Simulation summary

* triclinic BaV2F12 (P1), 2D sheet, 1 ML: r2SCAN+rVV10 IP 10.40 eV
* (0 1 0)-oriented monoclinic AgInSTe surface (Cc), film thickness 13.0 Å: HSE12 IP 6.22 eV
* (11-20)-oriented rhombohedral In5N3As2 surface (R-3m), film thickness 5.2 Å: r2SCAN+D4 IP 4.07 eV
* As2O3 (C2), sheet, 1 layer: HSE12s IP 6.89 eV